First-principles data

HgIn4As4S (R3m), in the HgIn4As4Se lattice
functional: DFT (PBEsol)
calculated energy gap: 0.0 eV

MnFeCoNi (R3m)
functional: PET-OMat-S (machine-learned potential)
formation energy per atom: 0.0 eV atom⁻¹

ZrGeSi2O8 (Pm)
functional: r2SCAN meta-GGA
density: 5.125 g/cm^3
mean nearest-neighbour distance: 1.835 Å
cell parameter a: 4.385 Å
lattice parameter b: 2.871 Å
c lattice constant: 8.957 Å
β (conventional cell): 90.03 °

InSeBr (P3m1)
functional: HSE06+D3
cell parameter a: 3.949 Å
c lattice constant: 6.421 Å
density: 5.241 g/cm^3
mean nearest-neighbour distance: 2.721 Å
measured: InSeBr (CdCl2 type, R-3m): density 5.11 g/cm³ (experimental density, not X-ray)

Sn3Ga (Pm-3m), in the Cu3Ga lattice
functional: vdW-DF3-opt1
mean density of states in a window of roughly ±0.2 eV centred on EF: 0.381 states/eV per atom

PbTeS4 (P2/m)
functional: rev-vdW-DF2
bulk modulus B: 32 GPa

V4S6TeSe (P1)
functional: HSE06+D3(BJ)
magnetic moment: 0.3 Bohr magnetons per atom

TiGeSe4O12 (P-1)
functional: DFT (PBEsol)
remark: doubtful
average electron effective mass: 2.97 mₑ